First-principles data

[BLYP+U] AuCoTe2 [P63/mmc] (remark: doubtful): density of states within about 0.2 eV of the Fermi level = 0.339 states/eV per atom